DFT-LDA predicts that ZrSi3C4 (P-4m2) has a mean electron mass of 0.49 m_e.
r2SCAN meta-GGA predicts that CaMgC4 (Cmmm) has a mean electron mass of 0.48 m_e.